Computed values

Hf<sub>2</sub>TiS<sub>3</sub>Se<sub>2</sub>Te (space group Cm, #8)
functional: TM
remark: doubtful: it includes the strain energy of another functional's geometry
energy of mixing from Hf3S3Se2Te and Ti3S3Se2Te in the Cm structure: 23.72 meV/atom